{"formula": "Na2Hf2O5 (sodium hafnium oxide)", "sg": "C2/m", "case": "under uniaxial strain of +0.75% in the [100] direction", "xc": "DFT-r2SCAN", "theoretical smallest direct gap [eV]": 4.081}